Computed values

tungsten at the coincidence-lattice interface of iridium (111) with the titanium-terminated (111) face of TiN (one solute atom per 1.02 nm², matched at 16:13 surface cells, rotated by 13.9°, TiN strained by 0.8% and 0.8%) was studied in r2SCAN meta-GGA (remark: not checked against measurements; an idealized interface, with no sites tried inside the TiN; the conductor would break within itself first), where its ΔE_seg (free surface) for a solute moving from a bulk Ir substitutional site onto the Ir fracture surface, negative if bound equals -0.27 eV.
Within r2SCAN meta-GGA, an O atom (bonded to 3 In and 1 Ga at 1.87 to 2.20 Å) in amorphous InGaZnO4 quenched at 270 K/ps (defect-free, quenched sample 4) (remark: such values missed their lab check; a learned potential made the glass) is found to have an electric quadrupole coupling constant C_Q of the O-17 nucleus of -1.63 MHz and an asymmetry parameter of the nuclear quadrupole interaction of 0.85.
tetragonal (P42/nmc) ZrO2 with In on 6.25% of the cation sites and compensating vacancies on 1.56% of the O sites (stress-free, one quasi-random Zr30In2O63 cell) was studied in DFT (PBEsol) (remark: not checked against measurements), where its direction-averaged optical permittivity equals 5.54.
Within PBE0-D3(BJ)//ωB97X-D3(BJ), gas-phase dissociative attachment (e + SnF(NH2) → NH2⁻ + SnF) (remark: not checked against measurements) is found to have a thermodynamic threshold (T = 0 K) of 2.71 eV.
Within RPBE//rev-vdW-DF2, the elementary step Al(CH3)2F* + * → Al(CH3)F* + CH3* on W(110) (remark: this method puts whole depositions too far uphill; a bond is so stretched that an adsorbate may be little more than its pieces) is found to have a reaction energy relative to isolated adsorbed species, without coadsorbate interactions of -0.58 eV.
the reaction V(OH)2(g) → V(OH)(g) + OH(g) was studied in ωB97M-V//ωB97X-D3(BJ) (remark: not checked against measurements), where its bond dissociation energy at 0 K equals 5.14 eV.
Within DFT (PBEsol), off-center Cl on Co's site in CoSi (space group P213) (remark: not checked against measurements) is found to have a relative formation energy of Cl (most stable site = 0) under extreme Co-rich conditions, at which a native defect forms at no energy cost of 3.92 eV, a relative formation energy of Cl (most stable site = 0) under extreme Si-rich conditions, at which a native defect forms at no energy cost of 0.00 eV and a relative formation energy of Cl (most stable site = 0) at chemical potentials midway between the two limits of 1.89 eV.
Within RPBE//r²SCAN+rVV10, the reaction O-H* + HfI4 → O-HfI3* + HI (first ligand exchange) on hydroxylated α-Al2O3(0001), with 15.3 bridging OH per nm² (1.37 nm² cell) (remark: r2SCAN+rVV10 missed its lab check on barriers; a lower path may exist; a more strongly bound state lies off this path) is found to have an activation energy from the adsorbed state of 1.03 eV.
Within r²SCAN + Landauer transport, Si substituting for Ni at the Σ5 (210)[001] symmetric tilt grain boundary in CsCl-type NiAl (5.45 solute atoms per nm²) (remark: this method missed its lab check on pure metals' clean boundaries; may not be converged) is found to have an increase in resistance-area product over the clean boundary of 0.524 fΩ m², an areal resistance of 1.34 fΩ m², an average reflection probability R of 57.7 % and a conductance per area from the Landauer formula of 0.4302 ×10¹⁵ S/m².
initially bare Si(100), with buckled dimers (p(2×2)), after adsorbing 5.1 Br per nm² (1.18 nm² cell) was studied in r²SCAN+rVV10 (remark: this method missed its lab check on level shifts), where its change in vacuum level on surface modification, aligned to the potential in the slab interior equals 0.40 eV.
Within r2SCAN meta-GGA, wurtzite GaN ((0001) film at -2% biaxial strain) (remark: the same calculation in r2SCAN+rVV10 missed its lab check) is found to have a high-frequency dielectric constant perpendicular to the c axis of 5.22 and an electronic dielectric constant along [0001] of 5.56.
Within optB88-vdW//rev-vdW-DF2, the reaction Ir(acac)3* + H* → Ir(acac)2* + Hacac* on Al/Ir-terminated IrAl(110) (Hacac: acetylacetone (enol), acac: acetylacetonate) (remark: the same calculation in rev-vdW-DF2 missed its lab check; the path may rise further; only an estimate, as no saddle converged) is found to have an E_a relative to separately adsorbed reactants of 1.12 eV.
anatase TiO2:Sc,Cl (1 Sc replacing Ti, 1 Cl replacing O, 8-formula-unit cell) (lowest arrangement found, stress-free, space group P1) was studied in r²SCAN+rVV10 (remark: not checked against measurements; functionals give different space groups), where its effective coordination number of Sc equals 5.8, its maximum displacement of scandium atoms from their ideal sites equals 0.13 Å, its maximum displacement of oxygen atoms from their ideal sites equals 0.34 Å and its maximum displacement of chlorine atoms from their ideal sites equals 0.86 Å.
the reaction TiCpCl3* + SiI3* → TiCpCl2* + SiClI3* on Si-terminated C54-TiSi2(111) was studied in r²SCAN+rVV10//rev-vdW-DF2 (remark: this method puts whole depositions too far uphill), where its reaction energy relative to isolated adsorbed species, without coadsorbate interactions equals 0.61 eV.
Within transition-state theory on r²SCAN+rVV10, the etch step (*O)2Si(CH3)2 + H2O(g) → (*O)Si(CH3)2(OH) + *OH (H2O breaking the Si-O back bond) on a-SiO2 with a surface Si-CH3 concentration of 4.1 × 10¹⁴ cm⁻² (at the Si that starts bonded to O at 1.64, O at 1.65, C at 1.84 and C at 1.85 Å, whose 1.64 Å bond breaks, 1.45 nm² cell) (remark: this method missed its lab check on barriers; a higher saddle may lie on the way; may include the release of crowding strain; one patch of a glass that a learned potential made; one site of one small amorphous model) is found to have a log₁₀[r(1 Torr, 25 °C)/s⁻¹] for reaction from the gas phase (r per free site) of -15.8, a log₁₀[r(1 Torr, 250 °C)/s⁻¹] for reaction from the gas phase (r per free site) of -8.1, a log₁₀[r(1 Torr, 600 °C)/s⁻¹] for reaction from the gas phase (r per free site) of -3.8, a log10 of the elementary-step rate constant in s⁻¹ from the adsorbed state at T = 25 °C of -12.7, a log10 of the elementary-step rate constant in s⁻¹ from the adsorbed state at T = 250 °C of -2.3 and a log10 of the elementary-step rate constant in s⁻¹ from the adsorbed state at T = 600 °C of 3.2.
the reaction Ru(C2H5)Cp(CO)* → Ru(C2H5)(Cp)* + CO* on Ru(0001) was studied in r²SCAN+rVV10//rev-vdW-DF2 (remark: the same calculation in rev-vdW-DF2 missed its lab check), where its activation energy (E_a) relative to the adsorbed reactant state equals 0.22 eV.